Q: What does DFT-PBEsol give for Li3Na [Fm-3m]?
A: The elastic stiffness constant C44 is 9.23 GPa and the Poisson's ratio (Voigt–Reuss–Hill average) is 0.357.

Task: estimate the PET-OMat-S (machine-learned potential) result for Mn2CoAuSb2 [R3m].
Answer: elastic stiffness constant C44 38.79 GPa

Q: What does PET-OMAD-S (machine-learned potential) give for Al2NP [P-4m2]?
A: The elastic stiffness constant C44 is 77.85 GPa.

Q: What does PET-OMat-S (machine-learned potential) give for HfWN2 [P3m1]?
A: The elastic stiffness constant C44 is 24.85 GPa, the Poisson's ratio (Voigt–Reuss–Hill average) is 0.420, the polycrystalline P-wave velocity is 4.596 km/s, the isotropic aggregate VS is 1.707 km/s and the elastic Debye temperature θD is 242.5 K.

Q: What does MACE-MPA-0 (machine-learned potential) give for AlW4Zr2Ta [P4/mmm]?
A: The elastic stiffness constant C44 is 50.65 GPa, the Poisson's ratio (Voigt–Reuss–Hill average) is 0.395, the polycrystalline P-wave velocity is 4.253 km/s, the isotropic aggregate VS is 1.772 km/s and the elastic Debye temperature θD is 229.4 K.

Task: estimate the Stillinger-Weber (force field) result for ordered HgSe0.75Te0.25 [P3m1] (lattice parameters set to Cd4Se3Te values).
Answer: elastic stiffness constant C44 15.71 GPa, Poisson's ratio (Voigt–Reuss–Hill average) 0.348, polycrystalline P-wave velocity 2.936 km/s, isotropic aggregate VS 1.417 km/s and elastic Debye temperature θD 154.1 K

Q: What does PET-MAD-S 1.6 (machine-learned potential) give for ordered Si0.5Ge0.5 [P3m1]?
A: The elastic stiffness constant C44 is 42.38 GPa, the Poisson's ratio (Voigt–Reuss–Hill average) is 0.246, the HV (empirical estimate) is 7.151 GPa, the polycrystalline P-wave velocity is 5.999 km/s, the isotropic aggregate VS is 3.483 km/s and the elastic Debye temperature θD is 414.3 K.

Task: estimate the SevenNet-l3i5 (machine-learned potential) result for MoZrCN [P3m1].
Answer: elastic stiffness constant C44 94.71 GPa

Task: estimate the SevenNet-0 (machine-learned potential) result for IrRhNiAl3 [P3m1].
Answer: elastic stiffness constant C44 19.53 GPa, Poisson's ratio (Voigt–Reuss–Hill average) 0.439, polycrystalline P-wave velocity 4.959 km/s, isotropic aggregate VS 1.639 km/s and elastic Debye temperature θD 234.4 K

Task: estimate the PW91 result for ω-Nb [P6/mmm].
Answer: elastic stiffness constant C44 -5.13 GPa

Task: estimate the r2SCAN+SOC result for InGaAsSb [R3m].
Answer: elastic stiffness constant C44 27.01 GPa, Poisson's ratio (Voigt–Reuss–Hill average) 0.260, HV (empirical estimate) 4.716 GPa, polycrystalline P-wave velocity 4.179 km/s, isotropic aggregate VS 2.379 km/s and elastic Debye temperature θD 257.2 K

Task: estimate the SevenNet-0 (machine-learned potential) result for Ba2AgInO4 [P4/mmm].
Answer: elastic stiffness constant C44 8.61 GPa and Poisson's ratio (Voigt–Reuss–Hill average) 0.354